DFT results

crystal	symmetry	system	functional	remark	result
CuAu-I ordered InGaAs2	P-4m2	Si on Ga's site next to a vacancy of In, In and Ga in alternate (001) planes (the real alloy is mostly random), charge 0, C1 symmetry, local vibrational mode: the 3rd highest of 3	PBEsol at r2SCAN's lattice	-	harmonic wavenumber (64-site cell, one k-point) 325 cm-1
reaction AlI3* → AlI2* + I* on Al-terminated γ-TiAl(110) precovered with 17.5 Al per nm²	-	lateral cell area: 1.37 nm²	RPBE//rev-vdW-DF2	the clean surface's value is doubtful	energy of the transition state less that on the clean surface, both relative to the gas 0.68 eV